- the reaction Al(CH3CH(CH2)CH3)2F* → Al(CH3CH(CH2)CH3)2* + F* on Al-terminated Al3Ta(110): r²SCAN+rVV10//rev-vdW-DF2 (remark: the same calculation in rev-vdW-DF2 missed its lab check; the top lies below the separated reactants or products) activation barrier from the adsorbed reactant 0.81 eV, energy of the transition state relative to the gas-phase reactant -1.35 eV